With rev-vdW-DF2, we obtain for an ordered monolayer of the thiol C18H38S (R-SH → RS* + H*, R = octadecyl, H* on a surface anion) on bare tetragonal SrTiO3(001), TiO2-ended (4.95 molecules per nm², 3 per cell) (remark: protons moved, so the layer isn't quite the equation's product) a number of gauche defects in the chains of 0 per cell, an average number of molecule–surface bonds of 1 per molecule and a mean molecule–substrate sulfur–titanium bond distance of 2.46 Å.